Calculated properties

With rev-vdW-DF2, we obtain for an ordered monolayer of the carboxylic acid C11H5F17O2 (R-COOH → RCOO* + ½ H2, R = 1H,1H,2H,2H-perfluorodecyl) on bare Cu(111) (3.64 molecules per nm², 2 per cell) (remark: this kind of calculation missed its lab check; such tilts were far too large) an average cant angle of the tails, measured from the surface normal of 29.5 °.